{"compound": "Zr2TiNiSi4", "space_group": "Pm", "system": "(100)-plane biaxial strain: -3%", "method": "DFT-PBE", "density of states within about 0.2 eV of the Fermi level [states/eV per atom]": 0.528, "energy relative to the unstrained cell [meV/atom]": 20.40, "mean in-plane stress, positive in tension [GPa]": -7.276}
{"compound": "PtCo3Ge2Si2", "space_group": "Pm", "system": "under an applied pressure of 6 GPa", "method": "DFT (r2SCAN)", "remark": "doubtful: the average over energy may be far from the value at the Fermi level itself, and can even change the other way", "density of states within about 0.2 eV of the Fermi level [states/eV per atom]": 0.328}
{"compound": "MnNiB2P2", "space_group": "Pm", "system": "(010)-plane biaxial strain: +1.2%", "method": "DFT-PBEsol", "density of states within about 0.2 eV of the Fermi level [states/eV per atom]": 0.398, "spin polarisation near the Fermi level [%]": -10.09, "largest spin moment on one atom [μB]": 1.528, "energy relative to the unstrained cell [meV/atom]": 3.237, "mean in-plane stress, positive in tension [GPa]": 4.057}
{"compound": "FeTaS4", "space_group": "P-6m2", "system": "-1.5% biaxial strain in the (0001) plane", "method": "PBE+D3(BJ)", "remark": "doubtful", "density of states within about 0.2 eV of the Fermi level [states/eV per atom]": 0.621, "largest spin moment on one atom [μB]": 1.478, "energy relative to the unstrained cell [meV/atom]": 5.601}
{"compound": "Li2CdPd", "space_group": "Fm-3m", "system": "lattice parameters set to Li2CdPb values", "method": "DFT (r2SCAN)", "density of states within about 0.2 eV of the Fermi level [states/eV per atom]": 0.312, "mean Fermi velocity [10⁵ m/s]": 8.955}
{"compound": "ordered W0.5Mo0.5N", "space_group": "Pmm2", "system": "uniaxially strained by +1% along [100]", "method": "DFT-PBEsol", "remark": "doubtful: the average over energy may be far from the value at the Fermi level itself, and can even change the other way", "density of states within about 0.2 eV of the Fermi level [states/eV per atom]": 0.514}
{"compound": "WAlN", "space_group": "P4/nmm", "method": "DFT (r2SCAN)", "density of states within about 0.2 eV of the Fermi level [states/eV per atom]": 0.263}
{"compound": "Al3B5C", "space_group": "Amm2", "system": "(001)-plane biaxial strain: +3%", "method": "DFT-PBE", "density of states within about 0.2 eV of the Fermi level [states/eV per atom]": 0.183, "energy relative to the unstrained cell [meV/atom]": 17.63, "mean in-plane stress, positive in tension [GPa]": 10.39}
{"compound": "Ru7Ag3", "space_group": "P-6m2", "method": "DFT-PBEsol", "density of states within about 0.2 eV of the Fermi level [states/eV per atom]": 0.685}
{"compound": "ordered Ta0.5Nb0.5N", "space_group": "P3m1", "method": "DFT-PBE", "density of states within about 0.2 eV of the Fermi level [states/eV per atom]": 0.254, "mean Fermi velocity [10⁵ m/s]": 3.282}
{"compound": "ordered Ca0.5Sr0.5SnSe3", "space_group": "P4/mmm", "method": "DFT (r2SCAN)", "density of states within about 0.2 eV of the Fermi level [states/eV per atom]": 0.459, "energy relative to the Imm2 structure [meV/atom]": 243.9}
{"compound": "PdCuSn8", "space_group": "C222", "method": "TPSS", "density of states within about 0.2 eV of the Fermi level [states/eV per atom]": 0.423}